formula & system & theory & remark & shift in Sb 3d5/2 core ionisation energy relative to antimony attached to 3 H in SbH3 gas [eV] \\
\hline
gaseous antimony triiodide (SbI3) & Sb atom (bonded to 3 I), isolated gas-phase molecule & PBEsol ΔSCF on r2SCAN+rVV10 geometries & its lab check passed, but lacked some of these elements & 0.99 \\